DFT results

crystal & space group & functional & result \\
\hline
Ga2Ti5Si & I4/mcm, no. 140 & DFT-r2SCAN & magnetisation 0.37 T; spin polarisation at Fermi level -8 % \\
Ce4UN5 & I4/mmm & DFT-r2SCAN & magnetisation 0.044 T; spin polarisation at Fermi level 42 % \\
Na2LiNpCl8 & P2/m & r²SCAN+U & magnetisation 0.071 T \\
Li2USeS2 & C2/m & DFT-r2SCAN & magnetisation 0.18 T; spin polarisation at Fermi level 100 % \\